Computed values

| Compound | Space group | Method | Refractive index n (λ → ∞) | High-frequency dielectric constant ε_∞ | RI at 589 nm | Optical birefringence (λ → ∞) | Birefringence (λ = 589 nm) | E_onset (direct absorption, α = 1/μm) [eV] |
|---|---|---|---|---|---|---|---|---|
| Ca6S5 | C2/m | r2SCAN+rVV10 shifted to the HSE06 gap | 2.47 | 6.09 | 2.37 | 0.009 | 0.378 | 1.12 |